Simulation summary

With DFT-HSE06, we obtain for La3LuO4Br4 [P4mm] a ΔHf of -3.11 eV per atom.
Calculations on MgCu2O4 [Imma] with DFT-r2SCAN yield a ΔHf of -1.18 eV per atom.
With DFT-r2SCAN, we obtain for SnHgCs2 [Cmcm] a volume of 46.7 Å3/atom.
With DFT-r2SCAN, we obtain for Pd2GaSi [P21] a ρ of 8.99 g cm⁻³, a formation energy with respect to competing phases of 68 meV/atom, an E_coh of 4.44 eV per atom and a D(EF) of 0.32 per eV per atom.
With DFT-PBE, we obtain for Os2Re2P [P63/mmc] a computed bandgap of 0.00 eV.
Calculations on Li4Fe5P6O24 [P-1] with r²SCAN+U yield an energy change from FM to the most stable non-FM ordering of -13.7 meV per magnetic atom.
Calculations on AlOF [P21/c] (nonmagnetic calculation) with HSE06+D3 yield a computed bandgap of 7.66 eV.
With r²SCAN+U, we obtain for Cu3MnO4 [C2/m] a volume of 11.2 Å3/atom.
With DFT-r2SCAN, we obtain for Ca2BN5 [R-3m] a ρ of 2.17 g cm⁻³, a formation energy with respect to competing phases of 34 meV/atom and an E_coh of 5.14 eV per atom.
With r²SCAN+rVV10, we obtain for TaTe2 [Cm] a ΔHf of -0.40 eV per atom.
Calculations on Ru5B2P [I4/mcm] with DFT-r2SCAN yield a ΔHf of -0.21 eV per atom.
Calculations on Bi3ZnSm [Pm-3m] with r²SCAN+rVV10 yield a ρ of 9.19 g cm⁻³, a formation energy with respect to competing phases of 584 meV/atom and a D(EF) of 0.78 per eV per atom.